Calculated properties

gas-phase formation of GaH2(C2H5) and C2H6 from GaH(C2H5)2 and H2 by protonolysis; transition-state theory with Eckart tunneling on PBE0-D3(BJ)//ωB97X-D3(BJ) (remark: the same calculation in ωB97M-V missed its lab check on rates); log10 of the bimolecular rate constant in cm³/(molecule·s) at 100 °C (high-pressure limit): -27.4; log10 of the bimolecular rate constant in cm³/(molecule·s) at 200 °C (high-pressure limit): -24.3; log10 of the bimolecular rate constant in cm³/(molecule·s) at 300 °C (high-pressure limit): -22.3; log10 of the bimolecular rate constant in cm³/(molecule·s) at 400 °C (high-pressure limit): -20.8
gas-phase protolysis YCp3 + HCOOH → Y(HCOO)Cp2 + CpH; transition-state theory with Eckart tunneling on ωB97M-V//ωB97X-D3(BJ) (remark: this method missed its lab check on rates; overstated, as the saddle lies below the reactants); log10 of the bimolecular rate constant in cm³/(molecule·s) at 100 °C (high-pressure limit): -11.5; log10 of the bimolecular rate constant in cm³/(molecule·s) at 200 °C (high-pressure limit): -12.1; log10 of the bimolecular rate constant in cm³/(molecule·s) at 300 °C (high-pressure limit): -12.5; log10 of the bimolecular rate constant in cm³/(molecule·s) at 400 °C (high-pressure limit): -12.7
gas-phase formation of SiHCl(NH2)2 and HCl from SiHCl2NH2 and NH3 by protonolysis; transition-state theory with Eckart tunneling on CCSD(T)//ωB97X-D3(BJ) (remark: the same calculation in ωB97M-V missed its lab check on rates); log10 of the bimolecular rate constant in cm³/(molecule·s) at 100 °C (high-pressure limit): -18.0; log10 of the bimolecular rate constant in cm³/(molecule·s) at 200 °C (high-pressure limit): -17.2; log10 of the bimolecular rate constant in cm³/(molecule·s) at 300 °C (high-pressure limit): -16.6; log10 of the bimolecular rate constant in cm³/(molecule·s) at 400 °C (high-pressure limit): -16.2
gas-phase formation of RhCl4F2 and HF from RhCl3F3 and HCl by protonolysis; transition-state theory with Eckart tunneling on PBE0-D3(BJ)//ωB97X-D3(BJ) (remark: the same calculation in ωB97M-V missed its lab check on rates; a ground state's spin is unsure; a species has a lower, rearranged form; overstated, as the saddle lies below the reactants); log10 of the bimolecular rate constant in cm³/(molecule·s) at 100 °C (high-pressure limit): -11.4; log10 of the bimolecular rate constant in cm³/(molecule·s) at 200 °C (high-pressure limit): -11.7; log10 of the bimolecular rate constant in cm³/(molecule·s) at 300 °C (high-pressure limit): -11.8; log10 of the bimolecular rate constant in cm³/(molecule·s) at 400 °C (high-pressure limit): -11.9
the gas-phase abstraction Ni(tmeda)Cl2 + F → Ni(CH3N(CH3)CH2CHN(CH3)CH3)Cl2 + HF, tmeda: tetramethylethylenediamine; transition-state theory with Eckart tunneling on r2SCAN-D4//ωB97X-D3(BJ) (remark: not checked against measurements; in ωB97M-V at 300 °C it's limited by collisions, so only an upper bound; spin-contaminated; part of the path wasn't followed, so the barrier may be higher; overstated, as the saddle lies below the reactants); log10 of the bimolecular rate constant in cm³/(molecule·s) at 100 °C (high-pressure limit): -9.3; log10 of the bimolecular rate constant in cm³/(molecule·s) at 200 °C (high-pressure limit): -9.2; log10 of the bimolecular rate constant in cm³/(molecule·s) at 300 °C (high-pressure limit): -9.2; log10 of the bimolecular rate constant in cm³/(molecule·s) at 400 °C (high-pressure limit): -9.2
gas-phase ligand exchange MoO2I2 + Al(N(CH3)2)3 → MoO2(N(CH3)2)I + Al(N(CH3)2)2I; transition-state theory with Eckart tunneling on ωB97M-V//ωB97X-D3(BJ) (remark: not checked against measurements; overstated, as the saddle lies below the reactants; the pair may be trapped as a complex); log10 of the bimolecular rate constant in cm³/(molecule·s) at 100 °C (high-pressure limit): -10.8; log10 of the bimolecular rate constant in cm³/(molecule·s) at 200 °C (high-pressure limit): -12.1; log10 of the bimolecular rate constant in cm³/(molecule·s) at 300 °C (high-pressure limit): -12.9; log10 of the bimolecular rate constant in cm³/(molecule·s) at 400 °C (high-pressure limit): -13.4
gas-phase formation of Al(C2H5)(CH3O)2 and C2H6 from Al(C2H5)2(CH3O) and CH3OH by protonolysis; transition-state theory with Eckart tunneling on PBE0-D3(BJ)//ωB97X-D3(BJ) (remark: the same calculation in ωB97M-V missed its lab check on rates; overstated, as the saddle lies below the reactants); log10 of the bimolecular rate constant in cm³/(molecule·s) at 100 °C (high-pressure limit): -11.7; log10 of the bimolecular rate constant in cm³/(molecule·s) at 200 °C (high-pressure limit): -12.4; log10 of the bimolecular rate constant in cm³/(molecule·s) at 300 °C (high-pressure limit): -12.8; log10 of the bimolecular rate constant in cm³/(molecule·s) at 400 °C (high-pressure limit): -13.0
the gas-phase protolysis MoCl5 + PH3 → Mo(PH2)Cl4 + HCl; transition-state theory with Eckart tunneling on PBE0-D3(BJ)//ωB97X-D3(BJ) (remark: the same calculation in ωB97M-V missed its lab check on rates); log10 of the bimolecular rate constant in cm³/(molecule·s) at 100 °C (high-pressure limit): -19.7; log10 of the bimolecular rate constant in cm³/(molecule·s) at 200 °C (high-pressure limit): -18.5; log10 of the bimolecular rate constant in cm³/(molecule·s) at 300 °C (high-pressure limit): -17.7; log10 of the bimolecular rate constant in cm³/(molecule·s) at 400 °C (high-pressure limit): -17.0
exchange reaction MoO2Br2(g) + TiCl4(g) → MoO2BrCl(g) + TiBrCl3(g); transition-state theory with Eckart tunneling on PW6B95-D3(BJ)//ωB97X-D3(BJ) (remark: not checked against measurements; a lower saddle may exist); log10 of the bimolecular rate constant in cm³/(molecule·s) at 100 °C (high-pressure limit): -18.5; log10 of the bimolecular rate constant in cm³/(molecule·s) at 200 °C (high-pressure limit): -17.9; log10 of the bimolecular rate constant in cm³/(molecule·s) at 300 °C (high-pressure limit): -17.4; log10 of the bimolecular rate constant in cm³/(molecule·s) at 400 °C (high-pressure limit): -17.1
gas-phase protolysis Nb((CH3)3CN)(N(CH3)2)3 + (CH3)2NNH2 → Nb(CH3N(CH3)NH)((CH3)3CN)(N(CH3)2)2 + HN(CH3)2; transition-state theory with Eckart tunneling on r2SCAN-D4//ωB97X-D3(BJ) (remark: the same calculation in ωB97M-V missed its lab check on rates); log10 of the bimolecular rate constant in cm³/(molecule·s) at 100 °C (high-pressure limit): -18.5; log10 of the bimolecular rate constant in cm³/(molecule·s) at 200 °C (high-pressure limit): -18.1; log10 of the bimolecular rate constant in cm³/(molecule·s) at 300 °C (high-pressure limit): -17.8; log10 of the bimolecular rate constant in cm³/(molecule·s) at 400 °C (high-pressure limit): -17.6
gas-phase protolysis MnCp2 + PH3 → Mn(PH2)Cp + CpH; transition-state theory with Eckart tunneling on r2SCAN-D4//ωB97X-D3(BJ) (remark: the same calculation in ωB97M-V missed its lab check on rates; a ground state's spin is unsure); log10 of the bimolecular rate constant in cm³/(molecule·s) at 100 °C (high-pressure limit): -22.9; log10 of the bimolecular rate constant in cm³/(molecule·s) at 200 °C (high-pressure limit): -20.9; log10 of the bimolecular rate constant in cm³/(molecule·s) at 300 °C (high-pressure limit): -19.5; log10 of the bimolecular rate constant in cm³/(molecule·s) at 400 °C (high-pressure limit): -18.5
gas-phase abstraction MoH2(EtCp)2 + OH → MoH2(cyclo[C(CH2CH2)CHCHCHCH])(EtCp) + H2O; transition-state theory with Eckart tunneling on r2SCAN-D4//ωB97X-D3(BJ) (remark: not checked against measurements); log10 of the bimolecular rate constant in cm³/(molecule·s) at 100 °C (high-pressure limit): -9.5; log10 of the bimolecular rate constant in cm³/(molecule·s) at 200 °C (high-pressure limit): -10.0; log10 of the bimolecular rate constant in cm³/(molecule·s) at 300 °C (high-pressure limit): -10.4; log10 of the bimolecular rate constant in cm³/(molecule·s) at 400 °C (high-pressure limit): -10.6